When the etch step (*O)3SiF + HF(g) + HF(g) → (*O)2SiF2 + *OH + HF(g) (HF breaking the Si-O back bond, with a second HF as the proton's relay; once the site has reacted with 1 HF) on bare α-quartz SiO2(0001), dangling bonds closed as Si–O–Si bridges (supercell cross-section 1.44 nm²) is calculated with transition-state theory on HSE06-D3(BJ)//r²SCAN+rVV10 with a ωB97M-V cluster correction (remark: r2SCAN+rVV10 missed its lab check on barriers), the log10 k (k in s⁻¹, reaction from the adsorbed state, 25 °C) is -2.1, the log10 k (k in s⁻¹, reaction from the adsorbed state, 250 °C) is 3.5 and the log10 k (k in s⁻¹, reaction from the adsorbed state, 600 °C) is 6.4.
We ran r²SCAN+rVV10 on the band of the skeletal bend at N bonded to two C and two Ru (mixed with the antisymmetric Ru-N stretch of N bonded to two C and two Ru; the lower in wavenumber of 2 such; one mode per cell) at the reacting site after the step SiMe3(NMe2) → SiMe3* + NMe2* on Ru(0001), with a quarter layer of O in hcp hollows (2×2) (supercell cross-section 1.0 nm²) (remark: not checked against measurements; the product may have lower forms) and found that its infrared intensity I_⊥ (per cell, field perpendicular to the surface plane) is 0.1 km/mol.
When the band of the bend of GeH bonded to three Ge (the lower in wavenumber of 2 such; one mode per cell) at the reacting site after the step GeH3* → GeH* + H2(g) (at two bonded surface atoms (Ge-GeH3 and Ge-H)) on Ge(110) surface with all other sites capped by H (supercell cross-section 1.4 nm²) is calculated with r²SCAN+rVV10 (remark: not checked against measurements; the product may have lower forms), the infrared intensity I_⊥ (per cell, field perpendicular to the surface plane) is 2.0 km/mol.
We ran TASK on a near-interface Ge vacancy in SiO2/Si0.75Ge0.25(110) (Si0.75Ge0.25 pseudomorphic to Si) (in the Si0.75Ge0.25, 6.8 Å away from interface 1, site bonded to 1 germanium and 3 silicon atoms) (remark: one site in one model; a nearby site is lower; a lower state of another sort isn't counted; the same calculation in HSE06 missed its lab check) and found that its thermodynamic charge transition level ε(0/-1) referenced to the Si0.75Ge0.25 valence band maximum is 0.32 eV and its thermodynamic charge transition level ε(-1/-2) referenced to the Si0.75Ge0.25 valence band maximum is 0.34 eV.
We ran HISS on a Sr substitutional on Al (Sr_Al) in wurtzite aluminum nitride (P6_3mc, No. 186) (spin state with total moment 2 μB for defect charge +1 and 1 μB for defect charge 0) (remark: such values missed their lab check) and found that its photoluminescence linewidth at 0 K for recombination of a conduction-band electron with the defect in charge state +1 is 0.52 eV.
We ran TASK on a W vacancy (V_W) close to the interface between amorphous HfO2 and the underlying monolayer WS2 (z = 3.1 Å into the ML WS2 from interface 2, site with 6 S nearest neighbours) (remark: one site in one model; shallow levels aren't counted; includes a wider rearrangement of the stack; the carrier is trapped on other atoms nearby) and found that its stable charge state with the Fermi level at the VBM of monolayer WS2 is 3 e and its lowest-energy charge state when the Fermi level is at the conduction band edge of the WS2 monolayer is -2 e.
We ran HSE06 on interstitial Au in wurtzite CdS (P63mc) and found that its shortest Au–S bond length, q = +1 is 2.28 Å.
When the reaction Cu(hfac)(vtms)* → Cu(hfac)* + vtms* on Cu(111) (hfac: hexafluoroacetylacetonate, vtms: vinyltrimethylsilane, SiC5H12) is calculated with rev-vdW-DF2 (remark: this method puts whole depositions too far uphill), the ΔE of reaction with adsorbates at infinite separation is 0.40 eV.
When a Si atom (in C3H9Si; bonded to 3 C, and to O of the surface) of reacted SiMe3Cl (split into C3H9Si (on O) and Cl (with no bond to the surface)) on amorphous Ta2O5 with 4.7 OH per nm² (coverage 0.79 per nm²) is calculated with r²SCAN ΔSCF on r²SCAN+rVV10 geometries (remark: not checked against measurements; one small patch, and a learned potential made the glass; the surface is metastable, as it has a lower form; other products may be lower), the Si 2p3/2 photoelectron line shift in binding energy, with Si coordinated to 3 C and one Cl in TMCS vapor set to zero is -1.93 eV, the initial-state Si 2p3/2 binding energy shift vs. Si bonded to 3 C and Cl in gas-phase SiMe3Cl is -0.90 eV and the final-state (screening) part of the Si 2p3/2 shift relative to Si bonded to 3 C and Cl in gaseous SiMe3Cl is -1.03 eV.
When an O atom (neighbours Ga at 1.81 Å (which has 4 O), Ga at 1.85 Å (3 O), In at 2.24 Å (6 O); 3.26 Å from the defect) at an O vacancy (charge 0; the missing O was bonded to 1 In and 2 Ga; nearest metals Ga at 1.7 Å, Ga at 1.8 Å, In at 2.6 Å, In at 3.2 Å and Zn at 3.5 Å) in amorphous In-Ga-Zn oxide (In:Ga:Zn = 2:3:1) is calculated with LAK ΔSCF on r²SCAN geometries (remark: not checked against measurements; a learned potential made the glass), the core-electron binding energy shift ΔCEBE of O 1s from the O mean in the defect-free film is -0.25 eV.
We ran detailed balance with unit sticking on rev-vdW-DF2 on atomic I adsorbed on Al/Cu-terminated θ-CuAl2(101) (remark: this method missed its lab check on binding energies) and found that its log10 of the desorption rate constant in s⁻¹ at 200 °C is -16.1, its log10 of the desorption rate constant in s⁻¹ at 300 °C is -10.9 and its log10 of the desorption rate constant in s⁻¹ at 400 °C is -7.2.
We ran r2SCAN on an Sn atom occupying an Ti site in amorphous Ti42C17N41 (arithmetic mean over sites) (remark: not checked against measurements; a learned potential made the glass; some hops differ from the host atom's; sites were chosen for an easy hop of the host's atom) and found that its impurity–vacancy binding energy with a neighboring V_Ti (positive values mean attraction) is 0.49 eV.
When a HfSSe (S-Hf-Se from the bottom) on HfSe2 bilayer in AbC BcA stacking (stacking written from the bottom layer up, anion sites capitalized, lattice mismatch fully accommodated by strain) is calculated with LDA (remark: not checked against measurements; rough, as the gap is nearly or fully closed), the E_VBM − E_vac (top side) is -5.570 eV and the E_CBM w.r.t. the vacuum above the top surface is -5.506 eV.
When an added oxygen atom in amorphous Ta39Al14N47 (single supercell, highest saddle of the minimax percolating path, d(Al) = 1.90, 1.94 Å, d(Ta) = 1.99 Å, ZPE-uncorrected) is calculated with r2SCAN (remark: not checked against measurements; the glass itself settled at a site, which makes this unsure; a most stable site has a host atom moved to another place, and a lower one may have been missed; an unconverged hop may be higher; for H in metallic glasses such barriers are mostly above the measured ones; a learned potential made the glass), the E_a for diffusion is 2.48 eV.
We ran PBEsol on La,Ta co-doped antipolar orthorhombic Pbca Hf0.5Zr0.5O2 with 6.25% La and 6.25% Ta on the cation sites (on a (001) polar-phase template at -2% epitaxial strain, in its own energetically favored orientation, one Hf14Zr14La2Ta2O64 quasirandom configuration) (remark: not checked against measurements) and found that its film energy relative to the polar orthorhombic phase (Pca2_1) film is -40.7 meV per formula unit.
We ran r²SCAN + dilute-defect thermodynamics with r²SCAN vibrations on a vacant W site (Vac_W) in tetragonal tungsten disilicide (I4/mmm, No. 139) (remark: this method missed its lab check on diffusion in compounds; may not be converged with the cell's size) and found that its base-10 logarithm of the equilibrium number of defects per lattice site at 400 °C in the stoichiometric compound is -14.8, its base-10 logarithm of the equilibrium number of defects per lattice site at 400 °C in off-stoichiometric material with 0.2 at.% excess silicon is -2.5 and its base-10 logarithm of the equilibrium number of defects per lattice site at 400 °C in off-stoichiometric material with 0.2 at.% excess tungsten is -36.1.